HSE06 on r²SCAN geometries gives a Zn atom (bonded to 3 O; to 4 O without the defect; 1.77 Å from the defect) at an O vacancy (charge 0; the missing O was bonded to 1 In and 2 Zn; nearest metals Zn at 1.4 Å, In at 1.7 Å, Zn at 1.8 Å, In at 3.2 Å and Zn at 3.5 Å) in amorphous InGaZnO4 (cooled at 270 K/ps) (remark: such values missed their lab check; a learned potential made the glass; the structure isn't a minimum in HSE06) a C_Q(⁶⁷Zn) of -32.4 MHz.